H-elimination step cyclo[C(CH2CH3)CH2CH2CH2CH2CH]* → cyclo[C(CH2CH3)CH2CH2CH2CHCH]* + H* on an Mo(321) slab
functional: r²SCAN+rVV10//rev-vdW-DF2
remark: not checked against measurements
reaction energy at infinite separation of the adsorbed species: -0.90 eV